Calculated properties

Within PBEsol, an orthorhombic antimony sesquioxide(0 0 1) slab (Pccn) (10.8 Å film) is found to have an electron affinity (EA) of 3.47 eV.
AlGeO3 (P-31m) was studied in r2SCAN+D3(BJ)-ATM, where its volume per atom equals 11.6 Å^3/atom.
Within PET-OMat-S (machine-learned potential), Sc2ZrCoCu2Al3 (Amm2) (remark: without LO-TO splitting) is found to have a highest-frequency Γ mode without LO–TO splitting of 321 cm-1.
a B4CO4(1 1 0) slab (I-4) (8.1 Å film) was studied in LDA, where its electron affinity (EA) equals 3.33 eV.